SrPtPb3 (space group Pm-3m) by a learned potential, on a structure that the potential relaxed and DFT didn't → mean atomic volume of the structure optimised with a machine-learned potential and not with DFT 31.53 Å3/atom, ΔE_f with both energy and relaxation from an ML potential instead of DFT -0.037 eV/atom, MLIP energy above competing phases (MLIP-relaxed structure, no DFT relaxation) 408 meV per atom
MgCd2As2 (space group P-3m1, trigonal) by hybrid DFT (HSE06) → calculated direct band gap 0.61 eV
BiSbIBr (space group C2/m, monoclinic) by r2SCAN+D4 → volume per atom 37.4 Å3/atom
byströmite (MgSb2O6) by DFT (r2SCAN) → conduction-band effective mass 0.31 m0